Calculated properties

HSE predicts that Al on Hf's site in HfO2 (Pca21) (net spin 2 μB at charge +1 and 1 μB at charge 0) (remark: the same atoms are lower as another defect; from an extrapolated curve; such values missed their lab check) has a ΔE_rel at q = +1, initial geometry q = 0 of 1.05 eV and a Huang–Rhys factor S for relaxation in charge state +1 from the geometry of charge state 0 of 31.

r²SCAN+rVV10 predicts that the reaction O-H* + Ti(OEt)4 → O-Ti(OEt)3* + EtOH (first ligand exchange) on (101) surface of α-cristobalite SiO2 with 4.9 Q³ silanols per nm² (simulation cell of area 1.63 nm²) (remark: this method missed its lab check on barriers) has an activation energy from the adsorbed state of 0.19 eV, a transition-state energy relative to the separated reactants of -1.30 eV, a backward activation energy from the adsorbed product complex of 0.46 eV and an overall kinetic barrier (largest E_later − E_earlier over all pairs of states, counting desorption) of 0.80 eV.